First-principles data

InLu3O6 (indium lutetium oxide) (space group #6) by PBE → volume 14 Å³/atom